r²SCAN run on Pd5BiSe in P4/mmm finished: spectral width of the indefinite-permittivity range = 0.00 eV, mean ε2 over 800–2500 nm (interband only, no Drude term) = 29